Sn(NMe2)4 adsorbed on bare Al(111) (adsorbed without dissociation, 0.91/nm²) was studied in r2SCAN+rVV10 (remark: partly dissociated, with a bond stretched by over 18%; at best metastable, as a reacted form is lower in r2SCAN+rVV10), where its Δφ upon adsorption equals -0.48 eV.
Within rev-vdW-DF2, AlH(CH3) adsorbed on Al-terminated Al3Ti(110) precovered with 17.9 Ti per nm² (1.4 nm² cell) (remark: the program warned about an electronic state) is found to have a work function shift upon adsorption of -0.07 eV and a largest harmonic frequency of the adsorbed species of 2909 cm⁻¹.